First-principles data

Task: estimate the HSE06@PBE result for the Al$_{5}$P$_{2}$As$_{3}$ (100) surface (Imm2) (7.9 Å film).
Answer: conduction band minimum below the vacuum level 4.0 eV